- Ni2BrCl3 (space group P1): rVV10 (remark: doubtful: it relaxed to a cell whose proportions differ from the given one's by over 8%) ΔH_mix relative to NiCl2 (P21/c) and NiBr2 (P21/c) 2.052 meV/atom
- Zr2O (space group No. 149), neutral O vacancy (VO) (site 3 of 5), 36-atom simulation cell: HISS electronic density of states near the Fermi level (within about 0.4 eV) 0.292 states/eV per atom